Simulation summary

| Crystal | Symmetry | Functional | Absorption of a small sphere in water (400 to 700 nm) [μm²/μm³] | Absorption of a small sphere in water (700 to 1350 nm) [μm²/μm³] |
|---|---|---|---|---|
| WMoCo | Fddd | r2SCAN | 8.4 | 3.0 |